Simulation summary

crystal	space group	theory	remark	volume [Å³ per atom]
Fe6PtCo	P-6m2, no. 187	PBEsol	not the ground state	11.9
Ga2SbAs	Cmmm, no. 65	MACE-MPA-0 (machine-learned potential)	-	28.6